{"formula": "WO3 in non-crystalline form", "case": "reaction W-O + HF → W-F + H-O of one molecule with one W-O bond, lowest value found among bonds of this type", "xc": "r²SCAN on r²SCAN+rVV10 geometries", "remark": "the same calculation in r2SCAN+rVV10 missed its lab check on reaction energies; a learned potential made the glass; its cells are open ones, with large voids; the search is unsure in glasses with a metal; the attacked bond doesn't fully break", "net reaction energy E_rxn (reference: molecule in vacuum and empty glass matrix, negative values favorable) [eV]": -1.32}